First-principles data

compound; space group; system; functional; result
Cu2In2Se3S; C2; -; r2SCAN meta-GGA; volume 23.6 Å³/atom
CoRuAlSi; P4/nmm, No. 129; -; r2SCAN meta-GGA; "density 7.58 g/cm³; cohesive energy 5.44 eV/atom; states at Fermi level 0.191 per eV per atom"
TiNiZn2; F-43m, No. 216; -; r2SCAN meta-GGA; bulk modulus 148 GPa
SnCl4; P2_1/c, No. 14; (1 1 -1) facet; r2SCAN+rVV10; surface energy 0.10 J/m2
CrPt4Ga2; Pnma; -; r2SCAN meta-GGA; "shear modulus 59 GPa; Young's modulus 162 GPa"
SrPtAl4; Pmma; (102) surface; r2SCAN meta-GGA; work function 3.73 eV
CaMg2AsP; P21/c; -; HSE06 hybrid DFT; computed least direct gap 2.00 eV
orthorhombic MnNiSi; -; double counting: fixed, kelvin: 600; r2SCAN+DMFT at 600 K with a fixed double counting, paramagnetic; "paramagnet's gap by DMFT 0.0 eV; paramagnet's largest lasting local moment along one axis by DMFT 2.42 μB; largest instantaneous local moment along one axis by DMFT 2.88 μB"